Computed values

crystal	symmetry	theory	result
AgCu$_2$In	P$\bar{3}$m1	SCAN	Fermi velocity averaged over the Fermi surface 9.941 10⁵ m/s
barium disilicide	P6/mmm	PBE+D3	density of states within about 0.2 eV of the Fermi energy 0.529 states/eV per atom; Fermi velocity averaged over the Fermi surface 5.620 10⁵ m/s